Compound  Symmetry  Case  Method  Remark  Substitution energy [eV]
PdZn7  Fm-3m  point defect Al_Zn (next to 12 Zn), on 1 of 28 sublattice sites  r²SCAN  doubtful  0.22
BaMg2Zn2Ge2  R-3m  Ga substituting for Ge, 1 in 8  PET-MAD-S 1.6 (machine-learned potential)  -  -0.03